First-principles data

We ran GW (G₀W₀@PBE) on rock-salt cesium iodide and found that its computed VBM–CBM gap is 6.18 eV. In the lab, CsI (Pm-3m) shows a band gap of 6.2 eV.